Crystal; System; Theory; Remark; Result
SiO2-covered Si(110); mean line of the regular Si atoms inside the amorphous SiO2 in a stack; r²SCAN ΔSCF on HSE06 geometries; "one small model of the interface; the frozen core made Si's shifts 12% too large in test molecules; includes this model's interface dipole"; Si 2p BE shift (reference: mean Si⁰ peak position inside the Si layer) 4.02 eV
Si; substitutional Ge paired with the F interstitial, charge -1, atom: Si with 1 F at 1.88 Å, 3 Si at 2.37 Å and 1 Ge at 2.48 Å, 1.9 Å from the defect; HSE06 ΔSCF on r²SCAN geometries; "such values missed their lab check; one k-point can split like atoms by about 0.3 eV; the frozen core may make Si's shifts 10 to 20% too large"; ΔE_B(Si 2p) relative to the perfect crystal -0.03 eV